Computed values

When FeCo2B (space group Pnma, no. 62) is calculated with r²SCAN, the electronic density of states near the Fermi level (within about 0.4 eV) is 0.685 states/eV per atom, the spin polarization near the Fermi level is -59.79 % and the largest atomic spin magnetic moment is 2.749 Bohr magnetons.
We ran GGA-PBEsol on a neutral Hf vacancy in HfTiO4 (space group P21) (24-atom cell) and found that its average displacement of first-nearest-neighbor atoms away from the defect site is 0.153 Å and its largest host-atom relaxation distance is 0.284 Å.
When the neutral point defect Va_Te in NiTe2 (space group Pa-3, no. 205) (24-atom simulation cell) is calculated with GGA-PBEsol, the average displacement of first-nearest-neighbor atoms away from the defect site is 0.132 Å and the largest host-atom relaxation distance is 0.160 Å.
We ran HSE06@PBE on a freestanding sheet of MoWS4 (space group Cm, no. 8) (layer number N = 1) and found that its electron affinity is 3.62 eV.